Simulation summary

1. Cu3NiO6 (space group R3): r2SCAN+U volume 9.3 Å^3/atom
2. YThCrCoSi4 (space group Pmmn), (102) surface: r²SCAN work function Φ 3.29 eV